{"compound": "monoclinic O₆PbSrTi₂", "space_group": "C2/m", "system": "neutral Pb-site vacancy (VPb), simulation box of 40 atoms", "method": "vdW-DF-cx", "remark": "doubtful", "calculated largest gap near EF [eV]": 1.428, "experiment": "Pb0.5Sr0.5TiO3 (alloy): optical gap = 3.55 eV (film)"}